According to PET-OMAD-S+D3(BJ) (machine-learned potential), Cu$_{3}$VSTe$_{3}$ (space group R3m) has a shear modulus (Hill average) of 19.54 GPa, a Young's modulus (Hill average) of 50.89 GPa, an elastic constant C11 of 86.32 GPa, an elastic constant C12 of 41.92 GPa, an elastic constant C13 of 25.69 GPa and an elastic constant C33 of 49.30 GPa.
According to WC, Ti$_{3}$Ru (110) (space group P4/mmm) (6.4 Å film) has a density of states within about 0.2 eV of the Fermi level of 1.117 states/eV per atom.
According to MACE-MPA-0 (machine-learned potential), the point defect $\mathrm{Lu_{Ti}}$ (14-fold site) in Ti$_{2}$Ni (space group Fd$\bar{3}$m) (1 in 16) has a substitution energy of 0.51 eV.
According to vdW-DF2, the point defect $\mathrm{Rh_{Ge}}$ in A15 Nb$_{3}$Ge (12.5% Rh) has a density of states within about 0.4 eV of the Fermi level of 1.080 states/eV per atom.
At the DFT (r2SCAN) level, V$_{9}$Cu (010) (space group Cmmm) (4.0 Å film) shows a density of states within about 0.2 eV of the Fermi level of 1.475 states/eV per atom.
At the DFT-PBEsol level, ScPdAuAg (100) (space group I$\bar{4}$m2) (8.0 Å film) shows a work function of 4.26 eV.
According to TASK, a two-dimensional structure of ordered Hf$_{0.5}$Ti$_{0.5}$Te$_{2}$ (space group P2/m) (3 layers) has a density of states within about 0.2 eV of the Fermi level of 0.229 states/eV per atom.
According to DFT (r2SCAN), SnSiO$_{3}$ (space group R$\bar{3}$) has a lattice constant a of 4.699 Å and a lattice constant c of 22.36 Å.
According to DFT (r2SCAN), MgV$_{2}$O$_{6}$ (001) (space group C2/c) (10.8 Å film) has a mean distance to the nearest neighbour of 1.706 Å, a distance between the film's outermost nuclei of 10.96 Å and a shortest distance between two atoms of 1.577 Å.
At the ωB97X level, NaSrRhF6 (space group P312) shows a theoretical widest gap near the Fermi level of 10.32 eV and a theoretical gap between filled and empty levels of 10.32 eV.
At the DFT (r2SCAN) level, the neutral point defect $\mathrm{Al_{Cu}}$ (next to 6 Al, 2 Au and 4 Cu) in AuCu$_{3}$Al$_{2}$ (space group C2/c) (48-atom cell) shows a density of states within about 0.4 eV of the Fermi level of 0.224 states/eV per atom.
At the hybrid DFT (HSE06) level, NiAl$_{6}$ (10$\bar{1}$1) (space group R$\bar{3}$) (13.8 Å film) shows a work function of 4.10 eV.
At the PET-OMat-S (machine-learned potential) level, the (100) surface of ScGe2 (space group Cmcm) (5.8 Å film) shows a surface energy of 1.35 J/m².
At the WC level, the neutral point defect $\mathrm{v_{Li}}$ (site 5 of 5) in monoclinic Li$_{3}$VF$_{6}$ (60-atom cell) shows a theoretical gap between filled and empty levels of 0.000 eV.
At the DFT-PBEsol level, a neutral Sr vacancy in Sr2Mg4Sn3Bi (space group P-4m2) (30-atom cell) shows a density of states within about 0.4 eV of the Fermi level of 0.278 states/eV per atom.
At the DFT-PBEsol level, the neutral point defect $\mathrm{Hg_{Sr}}$ in SrHgO$_{2}$ (space group R$\bar{3}$m) (28-atom cell) shows a theoretical widest gap near the Fermi level of 1.662 eV and a theoretical gap between filled and empty levels of 1.662 eV.
According to DFT (r2SCAN), Mn$_{3}$CrFe$_{3}$Co$_{4}$Si$_{5}$ (space group R3m) (remark: doubtful) has a volume of 10.9 Å³ per atom.
According to HISS, Cu$_{8}$Sn (001) (space group I4/mmm) (3.7 Å film) has a density of states within about 0.2 eV of the Fermi level of 0.272 states/eV per atom.
According to DFT-PBEsol, Ga$_{2}$S$_{2}$Te (010) (space group Cc) (13.9 Å film) has a surface energy of 0.55 J/m².
At the DFT-PBEsol level, AgZnVO4 (space group I-4) (remark: without LO-TO splitting) shows a highest zone-center phonon of 827 cm⁻¹.
According to DFT (LDA), a two-dimensional structure of ordered ZrSnS$_{3.5}$Se$_{0.5}$ (space group Pm) (1 layer) (remark: doubtful: the gap is so narrow that the bands may be inverted) has a hole mass (harmonic mean over directions) of 0.327 m_e.
According to MS-PBEl, Rh$_{2}$Cu$_{2}$Zn$_{3}$ (0001) (space group R$\bar{3}$m) (18.1 Å film) has a work function of 4.48 eV.
At the SevenNet-0 (machine-learned potential) level, the point defect $\mathrm{S_{F}}$ (site 1 of 2) in Ba$_{2}$CdSe$_{2}$F$_{2}$ (space group P$\bar{4}$m2) (1 in 8) shows a substitution energy of 5.27 eV.
At the DFT (LDA) level, the point defect $\mathrm{Al_{Ge}}$ in TiCoGe (space group Pnma) (1 in 8) shows a density of states within about 0.4 eV of the Fermi level of 0.759 states/eV per atom.
At the DFT-PBEsol level, Si$_{2}$Ge (space group P4$_{3}$2$_{1}$2) shows a shear modulus (Hill average) of 55.65 GPa, a Young's modulus (Hill average) of 132.5 GPa, an elastic constant C11 of 187.6 GPa, an elastic constant C12 of 23.87 GPa, an elastic constant C13 of 34.11 GPa and an elastic constant C33 of 102.7 GPa.
According to PET-MAD-S 1.6+D3(BJ) (machine-learned potential), ScAsS$_{3}$ (space group P2$_{1}$/m) has a volume of 21.4 Å³ per atom.
According to DFT (r2SCAN), the (110) surface of LaCu2SnSb (space group P4/nmm) (8.8 Å film) (remark: doubtful: the cells may differ in a second way, such as a distortion that only some of them made, so their differences needn't come from the stated change) has a surface energy of 0.87 J/m².
According to HISS, the (010) surface of Sc3RhCo2Ge3 (space group Amm2) (5.5 Å film) has a magnetic moment of 0.37 μB per atom.
According to r2SCAN+SOC, SnSi$_{3}$C (space group Imm2) has a volume of 18.4 Å³ per atom.
According to DFT-PBEsol, the (100) surface of LaRhAgGa2 (space group P4/nmm) (4.3 Å film) has a work function of 3.82 eV.
At the OFR2 level, the point defect $\mathrm{F_{O}}$ (site 3 of 3) in Sc$_{6}$O$_{5}$ (space group C2/m) (1 in 15) shows a density of states within about 0.4 eV of the Fermi level of 0.490 states/eV per atom.
At the PET-OMAD-S (machine-learned potential) level, the neutral point defect $\mathrm{V_{Cd}}$ (site 3 of 4) in Cd$_{4}$Zn$_{2}$S$_{3}$Te$_{3}$ (space group P1) (24-atom cell, from the pure elements) shows a formation energy of 2.62 eV.